Computed values

| compound | space group | theory | result |
|---|---|---|---|
| cubic Al4PuCe | F-43m, #216 | DFT (r2SCAN) | ⟨V_Bader⟩(Ce) 21.9 Å3; ⟨V_Bader⟩(Pu) 23.3 Å3; ⟨V_Bader⟩(Al) 19.3 Å3 |
| Tl-1201 (CuBa2TlO5) | - | DFT (r2SCAN) | ⟨V_Bader⟩(Tl) 18.5 Å3; ⟨V_Bader⟩(Ba) 21.5 Å3; ⟨V_Bader⟩(Cu) 9.4 Å3; ⟨V_Bader⟩(O) 13.4 Å3 |
| La5Pt3Cu2Al15 | I4mm | DFT (r2SCAN) | ⟨V_Bader⟩(La) 22.5 Å3; ⟨V_Bader⟩(Pt) 36.0 Å3; ⟨V_Bader⟩(Cu) 25.8 Å3; ⟨V_Bader⟩(Al) 15.4 Å3 |
| monoclinic YCs2P2S7 | C2, #5 | r2SCAN+rVV10 | ⟨V_Bader⟩(Cs) 36.8 Å3; ⟨V_Bader⟩(Y) 15.0 Å3; ⟨V_Bader⟩(P) 10.2 Å3; ⟨V_Bader⟩(S) 30.3 Å3 |
| monoclinic La4PNS2 | P2/m, #10 | DFT (r2SCAN) | ⟨V_Bader⟩(La) 22.1 Å3; ⟨V_Bader⟩(P) 29.5 Å3; ⟨V_Bader⟩(N) 19.5 Å3; ⟨V_Bader⟩(S) 28.9 Å3 |
| rhombohedral Hg6NaF12 | R-3, #148 | DFT (r2SCAN) | ⟨V_Bader⟩(Na) 8.2 Å3; ⟨V_Bader⟩(Hg) 19.2 Å3; ⟨V_Bader⟩(F) 14.2 Å3 |
| monoclinic Ba6N3Se | P21/m, #11 | r2SCAN+rVV10 | ⟨V_Bader⟩(Ba) 35.6 Å3; ⟨V_Bader⟩(N) 21.3 Å3; ⟨V_Bader⟩(Se) 41.1 Å3 |
| tetragonal ZnAg7Ba2 | P-4m2, #115 | DFT (r2SCAN) | ⟨V_Bader⟩(Ba) 28.1 Å3; ⟨V_Bader⟩(Ag) 24.4 Å3; ⟨V_Bader⟩(Zn) 20.1 Å3 |
| trigonal Pb2TeI2 | P-3m1, #164 | r2SCAN+rVV10 | ⟨V_Bader⟩(Pb) 27.2 Å3; ⟨V_Bader⟩(Te) 41.4 Å3; ⟨V_Bader⟩(I) 49.6 Å3 |
| monoclinic P11I3 | Cm, #8 | r2SCAN+rVV10 | ⟨V_Bader⟩(P) 21.7 Å3; ⟨V_Bader⟩(I) 42.4 Å3 |
| orthorhombic AlGaSc2 | Pmma, #51 | DFT (r2SCAN) | ⟨V_Bader⟩(Sc) 12.5 Å3; ⟨V_Bader⟩(Ga) 25.5 Å3; ⟨V_Bader⟩(Al) 25.2 Å3 |
| cubic ZnCu4Y | F-43m, #216 | DFT (r2SCAN) | ⟨V_Bader⟩(Y) 14.2 Å3; ⟨V_Bader⟩(Cu) 14.2 Å3; ⟨V_Bader⟩(Zn) 16.1 Å3 |
| FeRuSb6 | C2/m | r2SCAN+rVV10 | ⟨V_Bader⟩(Fe) 14.0 Å3; ⟨V_Bader⟩(Ru) 19.4 Å3; ⟨V_Bader⟩(Sb) 27.4 Å3 |
| orthorhombic AgCu7 | Pmmm, #47 | DFT (r2SCAN) | ⟨V_Bader⟩(Cu) 11.8 Å3; ⟨V_Bader⟩(Ag) 15.2 Å3 |
| triclinic W2ScAgO8 | P1, #1 | DFT (r2SCAN) | ⟨V_Bader⟩(Ag) 17.9 Å3; ⟨V_Bader⟩(Sc) 9.2 Å3; ⟨V_Bader⟩(W) 9.2 Å3; ⟨V_Bader⟩(O) 13.4 Å3 |
| orthorhombic MnCrZr | Imma, #74 | DFT (r2SCAN) | ⟨V_Bader⟩(Zr) 16.1 Å3; ⟨V_Bader⟩(Cr) 16.3 Å3; ⟨V_Bader⟩(Mn) 17.2 Å3 |